First-principles data

With r2SCAN, we obtain for an In atom (bonded to 5 O; to 6 O without the defect; 2.48 Å from the defect) at an O vacancy (charge +2; the missing O was bonded to 3 In; nearest metals In at 2.4 Å, In at 2.5 Å, Zn at 2.8 Å, In at 3.2 Å and In at 3.4 Å) in amorphous InZnO_x (In/Zn = 2/1) (remark: not checked against measurements; a learned potential made the glass; without the cell's charged background, about 0.2 eV higher per unit of positive charge; with the core hole its sign may differ) an In 1s binding energy shift without final-state effects, relative to the In average in the defect-free film of 0.59 eV and a change in the atom's initial-state In 1s binding energy on introducing the defect of 0.25 eV.
Calculations on the protonolysis reaction Ta(CH$_3$O)I$_4$(g) + CH$_3$OH(g) → Ta(CH$_3$O)$_2$I$_3$(g) + HI(g) with CCSD(T)//ωB97X-D3(BJ) (remark: the same calculation in ωB97M-V missed its lab check on transition metals' reaction enthalpies) yield an enthalpy change of the reaction at 298 K of -47.1 kJ mol⁻¹.
Calculations on an N atom (in C4H12N2Ti; bonded to 2 C and Ti; accepting an H bond from O; one of 2 alike) of the adsorbed product of the step O-H* + O-Ti(NMe2)3* → (O)2Ti(NMe2)2* + HNMe2 (earlier: Ti(NMe2)4 binds at O-H and loses NMe2 as HNMe2) on hydroxylated hexagonal La$_2$O$_3$(0001) with a surface OH concentration of 10.0 × 10¹⁴ cm⁻² (surface coverage 0.83 nm⁻²) with r2SCAN on r2SCAN+rVV10 geometries (remark: one of several forms of this termination; the surface is metastable, as it has a lower form; the product may have lower forms; a little less sure, as it converged slowly) yield a Bader charge on core-ionised N, counting the hole's positive charge of -1.21 e and a change in adsorbate Bader electron population from the ground state to the core-hole state (overestimates electron transfer) of 0.23.
With r2SCAN+rVV10, we obtain for the reaction O-H* + Ni(iPr-amd)2 → O-Ni(iPr-amd)* + HiPr-amd (first ligand exchange; iPr-amd = N,N'-diisopropylacetamidinato) on m-HfO$_2$($\bar{1}$11) surface with mixed hydroxylation, 2.3 bridging and 2.3 terminal OH per nm² (1.31 nm² slab cell) a zero-point energy correction to the reaction energy from the separated reactants to the separated products of 0.06 eV.
Calculations on Cd on Ga's site next to Sn on Ga's site in wurtzite GaN in P63mc (charge +1, spin 1/2, about Cs symmetry, nucleus: N with 3 Ga at 1.90 to 1.92 Å and 1 Cd at 2.13 Å, 3.57 Å from the atom with the most spin, mean of 2 alike) with PBEsol on HSE06 geometries yield a ¹⁴N isotropic hyperfine coupling constant of 1.18 MHz, an axial part b of the ¹⁴N hyperfine interaction (A∥ = a$_{iso}$ + 2b) of 2.68 MHz, a quadrupolar coupling constant C$_Q$ for nitrogen-14 of 0.68 MHz and a Voronoi atomic spin population ρ of 0.053 electrons.
With rev-vdW-DF2//r2SCAN+rVV10, we obtain for the etch step (*O)2Si(OH)2 + HF(g) → (*O)SiF(OH)2 + *OH (HF breaking the Si-O back bond) on amorphous SiO2 with 4.1 OH per nm² (at a site where one Si atom starts bonded to O at 1.60, O at 1.63, O at 1.64, O at 1.64 Å, 1.45 nm² cell) (remark: not checked against measurements; one patch of a glass that a learned potential made; one site of one small amorphous model; the surface is metastable, as it has a lower form) an initial-state adsorption energy E$_{ads}$ (negative values indicate binding) of -0.74 eV, an energy of the product relative to the separated reactants of -0.46 eV and a lowest reaction energy found among the sites, separated reactants to product of -0.81 eV.
With ωB97M-V//ωB97X-D3(BJ), we obtain for the gas-phase dissociation Sn(OH)(iPr-amd)⁻ → Sn(OH)⁻ + iPr-amd (iPr-amd: N,N'-diisopropylacetamidinato) (remark: not checked against measurements; the ion is at best metastable; a dipole-bound anion wouldn't show in this basis) a dissociation energy D_0 of 2.73 eV.
Calculations on a Zr atom (bonded to 6 O at 2.04 to 2.28 Å; 3.8 Å from the defect's centre; 1.4 Å into the orthorhombic Hf0.5Zr0.5O2 from the interface) at an O vacancy with added H (charge +3; 1.4 Å into the amorphous SiO2 from the interface) in a stack of o-Hf$_{0.5}$Zr$_{0.5}$O$_2$(100) on a-SiO$_2$ with PBEsol ΔSCF on HSE06 geometries (remark: atoms' shifts narrowly missed their lab check; one small model of the interface; the alloy is an ordered stand-in; includes a wider rearrangement of the stack; atoms move off their sites; the passivant doesn't stay bonded at the defect) yield a zirconium 3d binding-energy shift relative to the mean line inside defect-free orthorhombic Hf$_{0.5}$Zr$_{0.5}$O$_2$ of 0.82 eV, an initial-state ΔE$_B$ of Zr 3d relative to the mean line in orthorhombic Hf$_{0.5}$Zr$_{0.5}$O$_2$ without the defect of 0.72 eV and a core-hole screening contribution to the Zr 3d BE shift, referenced to the average over interior sites of defect-free o-Hf$_{0.5}$Zr$_{0.5}$O$_2$ of 0.10 eV.
Calculations on bismuth diffusion by exchange with a vacancy in nickel monoaluminide in Pm$\bar{3}$m (from substitutional Bi on the Ni sublattice plus an Ni vacancy, the most stable pair having Bi on an Al site) with r2SCAN (remark: not checked against measurements; an upper bound; activation energies built on it missed their lab check) yield a migration barrier in all three dimensions of 2.58 eV and a maximum saddle-point energy of the dopant-moving jumps, with the lowest dopant–vacancy pair as zero of 1.30 eV.
With PBEsol, we obtain for the tetragonal (P42/nmc) phase of ZrO$_2$ doped with Zn on 3.12% of cation sites, with 1.56% of the O sites vacant for charge compensation (epitaxially strained to the (001) plane of the polar phase at -2% biaxial strain, in its own lowest-energy orientation, single Zr$_{31}$ZnO$_{63}$ SQS) (remark: the same calculation in r2SCAN+rVV10 missed its lab check) a relative energy with respect to the ferroelectric Pca2_1 film of 4.4 meV per formula unit.
Calculations on a substitutional indium impurity at the zinc site next to hydrogen in an interstitial position in wurtzite zinc monoxide in P6$_3$mc (μ$_{tot}$(q = +1) = 1 μB, μ$_{tot}$(q = 0) = 0 μB, q = +1 in a metastable atomic configuration) with r2SCAN (remark: one charge is never the lowest (negative U); the pair isn't bound at some charges; this method missed its lab check) yield a (1+/0) level relative to the valence band maximum of 0.44 eV and a (1+/0) level's depth below the conduction band minimum of 0.82 eV.
Calculations on one triplet O2 molecule in amorphous SnO$_2$ network (at one cell's bottleneck, in a ring of 5 Sn and 5 O atoms, centred 1.43 Å from the nearest atom of the undisturbed glass, closest contact O to O 2.15 Å) with transition-state theory on r2SCAN+rVV10 (remark: not checked against measurements; a learned potential made the glass; the search can miss sites where the gas takes an electron or reacts; uncertain by an order of magnitude or more; a real film may be far more permeable) yield a log10 P at 25 °C for that cell (dilute-gas permeability P in mol/(m·s·Pa)) of -64.4, a log10 P at 200 °C for that cell (dilute-gas permeability P in mol/(m·s·Pa)) of -46.4 and a log10 P at 400 °C for that cell (dilute-gas permeability P in mol/(m·s·Pa)) of -37.3.
With LAK on r2SCAN geometries, we obtain for an O atom (bonded to 2 In, 1 Ga and 1 Zn; 3.88 Å from the defect) at interstitial H (charge -1; as H on metal; nearest metals In at 1.8 Å, Ga at 1.9 Å, Ga at 2.7 Å, Ga at 3.2 Å and In at 3.2 Å) in amorphous oxide with a metal composition of In:Ga:Zn = 2:1:1 (remark: such values missed their lab check; a learned potential made the glass; the structure isn't a minimum in HSE06; usually not the lowest form at this charge; includes a lasting rearrangement of the glass) a NQCC C_Q for ¹⁷O of 2.26 MHz.
Calculations on a surface Si atom (bonded to 3 Si, and to Sb of the adsorbate; level with the adsorbate-free surface's top heavy atom) beside the adsorbed product of the step Si-H* + Sb(OEt)3 → Si-Sb(OEt)2* + EtOH on H–Si(100)(2×1) with one Si–H bond per dimer atom (surface coverage 0.85 nm⁻²) with PBEsol ΔSCF on r2SCAN+rVV10 geometries (remark: its lab check passed, but had no case like this; the product may have lower forms; less sure, as electrons probably drifted into a level that the hole pulls down) yield a binding energy E$_b$ of the silicon 2p3/2 level with respect to the vacuum level of the surface without adsorbates (calibrated to one measured line) of 104.08 eV and a binding energy offset of the silicon 2p3/2 photoemission peak from the substrate's own peak of 0.09 eV.
Calculations on the recoil ejection of NH3 from the surface of initially bare TiN(100), then modified (added H: 8.4 per nm²) (kick along the outward normal to the group NH3 as a whole, which has 1 N-Ti bond to the surface and whose N lies 0.65 Å below the highest atom, 0.71 nm² cell at 0 K) with r2SCAN+rVV10 on r2SCAN geometries (remark: not checked against measurements) yield a rigid separation energy of neutral NH$_3$ from the surface (no atoms relaxed) of 1.67 eV.
Calculations on the protonolysis reaction Si(CH$_3$)$_4$(g) + PH$_3$(g) → CH$_3$Si(CH$_3$)$_2$PH$_2$(g) + CH$_4$(g) with CCSD(T)//ωB97X-D3(BJ) (remark: the same calculation in ωB97M-V missed its lab check on activation energies) yield an enthalpy of the singlet transition state relative to the separated reactants at 298 K of 291.4 kJ mol⁻¹.
With TASK on r2SCAN+rVV10 geometries, we obtain for a short-circuited IrO$_2$(100)/Hf$_{0.5}$Zr$_{0.5}$O$_2$(001)/IrO$_2$(100) capacitor with a polar Pca2_1 film and O-terminated electrodes (8 cation planes thick, ordered alloy, rutile IrO2 strained to fit the film, abrupt single-domain model, polarization counted from cubic fluorite, with 1/2 N added for each outermost cation at its top interface, polarized toward the top interface) (remark: not checked against measurements) a through-thickness electric field in the film (positive along P, negative against it) of -5.0 MV/cm.
Calculations on an In atom (neighbours O at 2.08, 2.11, 2.14 and 2.33 Å; H at 1.81 Å; nearest metal In at 3.28 Å; 1.81 Å from the defect) at an O vacancy holding two H (charge 0; as two H on metals; the missing O was bonded to 4 In; nearest metals In at 2.0 Å, In at 2.2 Å, In at 2.3 Å, In at 2.4 Å and In at 3.3 Å) in amorphous form of In$_2$O$_3$ with HSE06 on r2SCAN geometries (remark: such values missed their lab check, which had only other elements; a learned potential made the glass) yield a ¹¹⁵In nuclear quadrupole coupling constant (C_Q) of -279 MHz and an electric-field-gradient (EFG) asymmetry η of 0.24.
Calculations on Sc on Hf's site in HfSiO4 in I41/amd (with the pure elements as reservoirs) with r2SCAN with HSE06 band edges (remark: not checked against measurements) yield a defect formation energy with E$_F$ halfway between the VBM and CBM of 0.67 eV and a ground-state defect charge for E$_F$ − E$_V$ = E$_g$/2 of -1 e.
With PBEsol on r2SCAN+rVV10 geometries, we obtain for an m-HfO$_2$ (001) slab in vacuum (P21/c, 6 cation layers) (2x1 cell, bare film, Ti-doped at 1 Hf sites, cell area 53 Å², dopants at the surface cation sites) (remark: not checked against measurements; includes a lasting rearrangement of the host) a ΔE$_{sol}$ (host + rutile TiO$_2$ → doped host + monoclinic HfO$_2$) of -0.677 eV per Ti and a doping-induced shift of the dopant-side vacuum level relative to the far-side vacuum level of 0.31 eV.
Calculations on Ga on Al's site next to La on Al's site in alpha-Al2O3 in R-3c (charge +1, spin 1/2, about C1 symmetry, nucleus: O with 2 Al at 1.89 to 1.94 Å, 1 Ga at 1.94 Å, 1 O at 2.13 Å and 1 La at 2.22 Å, 2.13 Å from the atom with the most spin) with r2SCAN on HSE06 geometries (remark: in a test radical the isotropic part was over 25% off the all-electron value) yield an isotropic ¹⁷O HFCC of -74.3 MHz and a ¹⁷O anisotropic hfi parameter (A∥ − a)/2 of -52.5 MHz.
With HSE06 on r2SCAN+rVV10 geometries, we obtain for Y-substituted Pbca HfO$_2$ (antipolar orthorhombic), Y/(all cations) = 6.25%, compensating O vacancy site fraction = 1.56% (epitaxially strained to the (001) plane of the polar phase at -2% biaxial strain, in its own lowest-energy orientation, single Hf$_{30}$Y$_2$O$_{63}$ SQS) (remark: not checked against measurements) a top of the occupied states relative to that of the polar orthorhombic Pca2_1 film, anion-aligned of -0.16 eV and a conduction-band-minimum shift from the polar Pca21 film's value, anion-aligned of 0.39 eV.
With r2SCAN, we obtain for Bi on Y's site in cubic Y2O3 in Ia-3 (charge -2, on the Y site with 6 O at 2.25 to 2.33 Å, atom: Bi with 4 O at 2.25 to 2.71 Å, part of the defect) a ground-state q$_{Bader}$(Bi) of 0.72 e.
Calculations on an As vacancy near the interface of Al2O3 on In-terminated InAs(001) (8.2 Å into the InAs from interface 2, the lower cation-terminated (001) face of InAs against Al2O3, at a site bonded to 4 In, Fermi level at the VBM of InAs, against grey As) with r2SCAN (remark: one site in one model; not checked against measurements) yield an E^f (q = +3) of 2.81 eV, an E^f (q = +2) of 2.85 eV, an E^f (q = +1) of 2.35 eV, an E^f (q = 0) of 2.83 eV and an E^f (q = -1) of 3.14 eV.